DFT results

vdW-DF-cx gives Na substituting for Ca (site 1 of 2) in CaMoO4 in C2/m (1 in 4) a cell spin magnetic moment of 1 Bohr magnetons and a max. atomic spin moment ms of 0.258 Bohr magnetons.
HSE predicts that Cl substituting for O in Ba₆Ge₂O in P2₁/c, no. 14 (site fraction 1/4) has a cell spin magnetic moment of 1 Bohr magnetons and a max. atomic spin moment ms of 0.041 Bohr magnetons.
HSE gives a neutral O vacancy (next to 4 Y) in Y6VO12 in R-3 (38-atom cell) a cell spin magnetic moment of 0.000 Bohr magnetons and a max. atomic spin moment ms of 0.000 Bohr magnetons.
TM predicts that In substituting for Ti (site 1 of 2) in HfTi₂SiC₄ in P3m1, no. 156 (site fraction 1/8) (remark: doubtful: the moment doesn't fit the electron count, so bands are partly filled on this k-mesh) has a cell spin magnetic moment of 0.708 Bohr magnetons and a max. atomic spin moment ms of 0.067 Bohr magnetons.
GGA-PBEsol gives Cu substituting for Si in sinoite (Si₂N₂O) (site fraction 1/16) (remark: doubtful: the cell isn't fully relaxed) a cell spin magnetic moment of 3 Bohr magnetons and a max. atomic spin moment ms of 0.886 Bohr magnetons.
r²SCAN predicts that a neutral Mo-on-In antisite in In2SnMoO8 in Cmmm (24-atom cell) (remark: doubtful: the moment doesn't fit the electron count, so bands are partly filled on this k-mesh) has a cell spin magnetic moment of 2.016 Bohr magnetons and a max. atomic spin moment ms of 0.912 Bohr magnetons.
r²SCAN gives H substituting for O (3-fold site) in a sheet of PdSeO₃ (site fraction 1/18) a cell spin magnetic moment of 1 Bohr magnetons and a max. atomic spin moment ms of 0.313 Bohr magnetons.
GGA-PBEsol predicts that Na substituting for Ca in PbFCl-type CaHCl in P4/nmm (1 in 8) has a cell spin magnetic moment of 0.989 Bohr magnetons and a max. atomic spin moment ms of 0.108 Bohr magnetons.
GGA-PBEsol predicts that Te substituting for vanadium in palmierite-type Ba₃V₂O₈ (x_Te = 25%) (remark: doubtful) has a cell spin magnetic moment of 0.200 Bohr magnetons and a max. atomic spin moment ms of 0.052 Bohr magnetons.
optB88-vdW gives Al substituting for Ge in NaGeSbO₅ in C2/c, no. 15 (site fraction 1/6) a cell spin magnetic moment of 0.988 Bohr magnetons and a max. atomic spin moment ms of 0.137 Bohr magnetons.
TM predicts that Si substituting for Mo in MoO₃-II (site fraction 1/8) has a cell spin magnetic moment of 1.999 Bohr magnetons and a max. atomic spin moment ms of 1.009 Bohr magnetons.
N12-SX gives F substituting for O in SrLa₂RuO₆ in R3̄, no. 148 (site fraction 1/24) a cell spin magnetic moment of 7 Bohr magnetons and a max. atomic spin moment ms of 1.587 Bohr magnetons.